| Compound | Symmetry | System | Theory | Remark | E$_{surf}$ [J m⁻²] |
|---|---|---|---|---|---|
| monoclinic intermetallic Co$_3$Al$_4$ (010) surface | Cm | d$_{slab}$ = 6.8 Å | DFT-LDA | doubtful: it includes the strain energy of another functional's geometry | 2.50 |
| hexagonal close-packed Lu (11$\bar{2}$0) surface | - | d$_{slab}$ = 8.6 Å | r²SCAN | - | 1.23 |